AsB2Sb in P3m1, ε_biax = -2.4% in the (0001) plane by PW91 → theoretical band gap 0.66 eV
MnCoSeTe in P3m1, +1.5% uniaxial strain along [0001] by r2SCAN meta-GGA → net magnetic moment 1.48 μB per atom
Ag7In5 in Imm2 by DFT (PBEsol) → volume 19.1 Å³ per atom
A15 Mo3Os in Pm-3n, ε_biax = -2.4% in the (001) plane by PET-OMat-S (machine-learned potential) → energy relative to the unstrained cell 30.52 meV/atom, mean in-plane stress, positive in tension -13.80 GPa
HfTi2NiSi4 in Pm by PET-OMat-S (machine-learned potential) (remark: without LO-TO splitting) → highest zone-center phonon frequency 454 cm⁻¹
GeSiW in I4mm, ε_biax = +1.5% in the (001) plane by DFT (PBE) → lattice constant a 3.335 Å, lattice constant c 8.034 Å, density 10.58 g/cm³, mean distance to the nearest neighbour 2.639 Å, shortest distance from W to its first shell of neighbours 2.665 Å, longest distance from W to its first shell of neighbours 2.742 Å
Ge2O6SiZr in P4/mmm by DFT (PBE) → density 4.988 g/cm³, mean distance to the nearest neighbour 2.011 Å, lattice constant a 3.991 Å, lattice constant c 7.536 Å, mean distance from the Si site to its 6 nearest neighbours 1.882 Å
Pd3Rb2Se4 in Fddd by PET-MAD-S 1.6 (machine-learned potential) → volume 27.3 Å³ per atom
CaMn2Pb2 in I4/mmm, spins antiparallel between neighbouring (100) planes by LDA (VWN) (remark: doubtful: it includes the strain energy of another functional's geometry) → energy relative to the ferromagnetic start -151.5 meV per Mn atom
BaInBi in P63/mmc by DFT (PBEsol) → formation energy -0.54 eV per atom
MoSe4W, two-dimensional crystal, uniaxially strained by +0.8% along a shortest lattice vector by Stillinger-Weber (force field) → lowest optical phonon at the zone centre (negative if imaginary) 121.8 cm⁻¹
NiSi in F-43m by RPBE (remark: doubtful: it includes the strain energy of another functional's geometry) → formation energy 0.32 eV per atom [lab value: NiSi (Pnma): formation enthalpy = -85.3 kJ/mol (298 K)]